{"compound": "Ti2NbZn3", "space_group": "P4/mmm", "method": "r²SCAN", "quadrupole coupling size (Nb) [MHz]": 55.5, "highest NQR line (Nb) [MHz]": 9.24}
{"compound": "Co4AlGe3", "space_group": "R3", "method": "r²SCAN", "quadrupole coupling size (Ge) [MHz]": 35.7, "highest NQR line (Ge) [MHz]": 5.92}
{"compound": "CuNi6S8", "space_group": "R-3", "method": "r²SCAN", "quadrupole coupling size (Ni) [MHz]": 20.9, "highest NQR line (Ni) [MHz]": 10.6}
{"compound": "RbMnScS3", "space_group": "Cmcm", "method": "r²SCAN", "quadrupole coupling size (Mn) [MHz]": 26.4, "highest NQR line (Mn) [MHz]": 7.82, "field gradient Vzz (Sc) [×10²¹ V/m²]": 2.09, "field gradient's asymmetry (Sc)": 0.48, "quadrupole coupling size (Sc) [MHz]": 11.1, "highest NQR line (Sc) [MHz]": 2.33}
{"compound": "infinite-layer SrCuO2", "method": "r²SCAN", "quadrupole coupling size (Cu) [MHz]": 4.29, "highest NQR line (Cu) [MHz]": 2.14, "field gradient Vzz (O) [×10²¹ V/m²]": 13.0, "field gradient's asymmetry (O)": 0.50, "quadrupole coupling size (O) [MHz]": 8.04, "highest NQR line (O) [MHz]": 2.31}
{"compound": "Zr2Mn5B4", "space_group": "Fmmm", "method": "r²SCAN", "quadrupole coupling size (B) [MHz]": 1.31, "highest NQR line (B) [MHz]": 0.738}
{"compound": "SrRh2InSn", "space_group": "P4/nmm", "method": "r²SCAN", "quadrupole coupling size (In) [MHz]": 13.8, "highest NQR line (In) [MHz]": 2.30, "field gradient Vzz (Sn) [×10²¹ V/m²]": -7.72, "field gradient's asymmetry (Sn)": 0.00}
{"compound": "MnGa2MoO8", "space_group": "Cmmm", "method": "r²SCAN+U", "quadrupole coupling size (Ga) [MHz]": 35.2, "highest NQR line (Ga) [MHz]": 17.8, "field gradient Vzz (Mo) [×10²¹ V/m²]": 8.73, "field gradient's asymmetry (Mo)": 0.07, "quadrupole coupling size (Mo) [MHz]": 4.64, "highest NQR line (Mo) [MHz]": 1.39}
{"compound": "Ag2ZnMnO4", "space_group": "P2/m", "method": "r²SCAN+U", "quadrupole coupling size (Mn) [MHz]": 36.5, "highest NQR line (Mn) [MHz]": 10.1}
{"compound": "Gd3PdAl3Ge2", "space_group": "P-62m", "method": "r²SCAN", "quadrupole coupling size (Pd) [MHz]": 2.57, "highest NQR line (Pd) [MHz]": 0.718, "field gradient Vzz (Al) [×10²¹ V/m²]": -1.92, "field gradient's asymmetry (Al)": 0.04, "quadrupole coupling size (Al) [MHz]": 6.82, "highest NQR line (Al) [MHz]": 2.05}
{"compound": "Mg9InBi2", "space_group": "P4/mmm", "method": "r²SCAN", "quadrupole coupling size (Bi) [MHz]": 20.4, "highest NQR line (Bi) [MHz]": 3.41}
{"compound": "LaSc2Ag2In2", "space_group": "R-3m", "method": "r²SCAN", "quadrupole coupling size (In) [MHz]": 75.6, "highest NQR line (In) [MHz]": 12.6}
{"compound": "Y10CoAl3", "space_group": "P63/mmc", "method": "r²SCAN", "quadrupole coupling size (Al) [MHz]": 4.85, "highest NQR line (Al) [MHz]": 1.30}
{"compound": "DyMnGe", "space_group": "Pnma", "method": "r²SCAN", "quadrupole coupling size (Ge) [MHz]": 25.0, "highest NQR line (Ge) [MHz]": 4.15}
{"compound": "Na2PtH2F8", "space_group": "C2/m", "method": "r²SCAN", "quadrupole coupling size (H) [MHz]": 0.234, "highest NQR line (H) [MHz]": 0.176}
{"compound": "Ac2Fe2Ge2N", "space_group": "C2/m", "method": "r²SCAN", "quadrupole coupling size (Ge) [MHz]": 23.5, "highest NQR line (Ge) [MHz]": 3.90, "field gradient Vzz (N) [×10²¹ V/m²]": -0.97, "field gradient's asymmetry (N)": 0.54, "quadrupole coupling size (N) [MHz]": 0.482, "highest NQR line (N) [MHz]": 0.426}